Simulation summary

## In$_{3}$PAs$_{2}$ (P3m1, no. 156), -1.5% biaxial strain in the (0001) plane
GFN1-xTB (tight binding) results
strain-induced change in total energy: 3.552 meV atom⁻¹
mean in-plane stress (negative in compression): -1.394 GPa

## HfSnSi2O8 (P2), +2% biaxial strain in the (010) plane
PBE results
strain-induced change in total energy: 6.319 meV atom⁻¹
mean in-plane stress (negative in compression): 4.659 GPa

## In$_{3}$AlN$_{4}$ (Cm, no. 8), +1.5% biaxial strain in the (001) plane, other dimensions held
GFN1-xTB (tight binding) results
strain-induced change in total energy: 4.093 meV atom⁻¹
mean in-plane stress (negative in compression): 2.599 GPa

## SnSi$_{5}$ (P3m1, no. 156), +2.4% shear strain between [0001] and [11-20]
r²SCAN results
strain-induced change in total energy: 2.056 meV atom⁻¹
tangential stress: 1.229 GPa

## Hf$_{3}$V$_{3}$Al$_{6}$C$_{10}$ (P$\bar{3}$m1, no. 164), -0.75% biaxial strain in the (0001) plane
MACE-MPA-0 (machine-learned potential) results
strain-induced change in total energy: 2.153 meV atom⁻¹
mean in-plane stress (negative in compression): -4.180 GPa

## hexagonal mercury oxide, -1.5% biaxial strain in the (0001) plane
PBE+D3(BJ) results
strain-induced change in total energy: 1.628 meV atom⁻¹
mean in-plane stress (negative in compression): -0.823 GPa

## AuCuSn$_{2}$ (Pnnm, no. 58), -1% uniaxial strain along [001]
CHGNet 0.3.0 (machine-learned potential) results
strain-induced change in total energy: 0.069 meV atom⁻¹
axial stress under uniaxial loading (tensile positive): -0.092 GPa

## SiGe (Ama2, no. 40), -0.8% uniaxial strain along [100]
r²SCAN results
strain-induced change in total energy: 0.746 meV atom⁻¹
axial stress under uniaxial loading (tensile positive): -1.295 GPa

## CrFeO$_{3}$ (R32, no. 155), +0.75% biaxial strain in the (11-20) plane
PET-OMat-S (machine-learned potential) results
strain-induced change in total energy: 1.165 meV atom⁻¹
mean in-plane stress (negative in compression): 2.369 GPa

## Hf2Ti2CN3 (R3m), +2% biaxial strain in the (0001) plane
PET-OMat-S (machine-learned potential) results
strain-induced change in total energy: 13.10 meV atom⁻¹
mean in-plane stress (negative in compression): 9.458 GPa

## Ni3Fe (I4/mmm), +0.75% uniaxial strain along [110]
EAM (force field) results
strain-induced change in total energy: 0.783 meV atom⁻¹
axial stress under uniaxial loading (tensile positive): 3.085 GPa

## Cu$_{2}$CdSnTe$_{2}$S$_{2}$ (Fmm2, no. 42), +1% biaxial strain in the (001) plane
SevenNet-l3i5 (machine-learned potential) results
strain-induced change in total energy: 0.753 meV atom⁻¹
mean in-plane stress (negative in compression): 0.463 GPa

## Cd$_{5}$S$_{2}$Se$_{2}$Te (I$\bar{4}$m2, no. 119), -3% uniaxial strain along [001]
PET-OMat-S (machine-learned potential) results
strain-induced change in total energy: 1.975 meV atom⁻¹
axial stress under uniaxial loading (tensile positive): -0.677 GPa

## Al$_{4}$SbAs$_{3}$ (P$\bar{4}$3m, no. 215), -0.75% biaxial strain in the (001) plane
PET-OMAD-S+D3(BJ) (machine-learned potential) results
strain-induced change in total energy: 0.743 meV atom⁻¹
mean in-plane stress (negative in compression): -0.690 GPa

## Al$_{4}$PSbAs$_{2}$ (I$\bar{4}$, no. 82), +2.4% biaxial strain in the (110) plane, other dimensions held
MACE-MPA-0 (machine-learned potential) results
strain-induced change in total energy: 14.46 meV atom⁻¹
mean in-plane stress (negative in compression): 3.782 GPa

## hafnium zirconate (HfZrO$_{4}$) (Pc, no. 7), +2.4% uniaxial strain along [010]
MACE-MPA-0 (machine-learned potential) results
strain-induced change in total energy: 5.379 meV atom⁻¹
axial stress under uniaxial loading (tensile positive): 5.886 GPa

## MgZnSSe (P3m1, no. 156), +3% biaxial strain in the (0001) plane, other dimensions held
r²SCAN results
strain-induced change in total energy: 15.99 meV atom⁻¹
mean in-plane stress (negative in compression): 3.606 GPa

## Tl$_{2}$MnCoBr$_{6}$ (P$\bar{3}$m1, no. 164), +2.25% biaxial strain in the (0001) plane, other dimensions held
PET-OMat-S (machine-learned potential) results
strain-induced change in total energy: 2.671 meV atom⁻¹
mean in-plane stress (negative in compression): 0.558 GPa

## HgZnTe2 (P-4m2), -1.5% uniaxial strain along [110]
Stillinger-Weber (force field) results
strain-induced change in total energy: 0.771 meV atom⁻¹
axial stress under uniaxial loading (tensile positive): -0.526 GPa

## Ge$_{3}$Si (P3m1, no. 156), +1.2% uniaxial strain along [1-100]
PBEsol results
strain-induced change in total energy: 1.102 meV atom⁻¹
axial stress under uniaxial loading (tensile positive): 1.504 GPa

## Yb2SO (P4/mmm), -2% biaxial strain in the (001) plane
PBE results
remark: 4f levels left out
strain-induced change in total energy: 10.07 meV atom⁻¹
mean in-plane stress (negative in compression): -4.709 GPa

## Ge$_{5}$SiN$_{8}$ (Pm, no. 6), -2% biaxial strain in the (100) plane
PBEsol results
strain-induced change in total energy: 11.01 meV atom⁻¹
mean in-plane stress (negative in compression): -7.430 GPa

## BaPbHf$_{2}$O$_{6}$ (P4/mmm, no. 123), +3.6% shear strain between [100] and [001]
MACE-MPA-0 (machine-learned potential) results
strain-induced change in total energy: 4.724 meV atom⁻¹
tangential stress: 2.871 GPa

## Si$_{3}$Ge$_{2}$Sn (Imm2, no. 44), +2.4% biaxial strain in the (001) plane
r²SCAN results
strain-induced change in total energy: 11.04 meV atom⁻¹
mean in-plane stress (negative in compression): 3.151 GPa

## PdNi$_{3}$Si$_{4}$ (Pm, no. 6), +0.75% biaxial strain in the (001) plane
GFN1-xTB (tight binding) results
remark: doubtful: it relaxed to a cell whose proportions differ from the given one's by over 8%
strain-induced change in total energy: 0.433 meV atom⁻¹
mean in-plane stress (negative in compression): 0.888 GPa

## beta-quartz silicon dioxide, +1.2% biaxial strain in the (10-10) plane
optB88-vdW results
strain-induced change in total energy: 2.244 meV atom⁻¹
mean in-plane stress (negative in compression): 2.149 GPa

## Ti$_{3}$SeS$_{2}$ (Cm, no. 8), +1.6% uniaxial strain along [100]
PBEsol results
strain-induced change in total energy: 3.473 meV atom⁻¹
axial stress under uniaxial loading (tensile positive): 4.589 GPa

## CdZnTe2 (R3m), -0.75% biaxial strain in the (0001) plane
bond-order (force field) results
strain-induced change in total energy: 0.591 meV atom⁻¹
mean in-plane stress (negative in compression): -0.487 GPa

## GeSi$_{3}$O$_{8}$ (C2, no. 5), -2.4% biaxial strain in the (100) plane, other dimensions held
MACE-MPA-0 (machine-learned potential) results
strain-induced change in total energy: 2.315 meV atom⁻¹
mean in-plane stress (negative in compression): -1.009 GPa

## In2S3 (R-3c), -1.5% biaxial strain in the (11-20) plane
PET-OMat-S (machine-learned potential) results
strain-induced change in total energy: 3.360 meV atom⁻¹
mean in-plane stress (negative in compression): -1.593 GPa

## CdZnO$_{2}$ (Pmc2$_{1}$, no. 26), +2.25% biaxial strain in the (010) plane, other dimensions held
PBEsol results
strain-induced change in total energy: 10.15 meV atom⁻¹
mean in-plane stress (negative in compression): 5.237 GPa

## Hg$_{4}$ZnSe$_{5}$ (R3m, no. 160), +1% biaxial strain in the (0001) plane, other dimensions held
PBEsol results
strain-induced change in total energy: 1.872 meV atom⁻¹
mean in-plane stress (negative in compression): 1.127 GPa